DFT results

Q: What does PBEsol on r2SCAN geometries give for solute Au atoms in AlRu (space group Pm-3m, #221) (rich limits from the elemental reference phases or the onset of spontaneous vacancy formation, neglecting secondary compound phases) (remark: the same calculation in r2SCAN missed its lab check; this route is in doubt)?
A: The equilibrium activation energy for diffusion by the Ru vacancy mechanism, relative to its most stable site (Ru-rich limit) is 4.13 eV, the activation energy for Al-vacancy-mediated diffusion at equilibrium under Ru-rich conditions, referenced to the most stable site is 7.30 eV, the activation energy for Ru-vacancy-mediated diffusion at equilibrium under Al-rich conditions, referenced to the most stable site is 2.87 eV and the equilibrium activation energy for diffusion by the Al vacancy mechanism, relative to its most stable site (Al-rich limit) is 11.06 eV.